Simulation summary

| compound | space group | method | ρ_calc [g/cm3] | energy relative to competing phases [meV per atom] | cohesion energy [eV atom⁻¹] |
|---|---|---|---|---|---|
| Cd2GeS4 | I-4 | r2SCAN | 4.22 | 13 | 3.17 |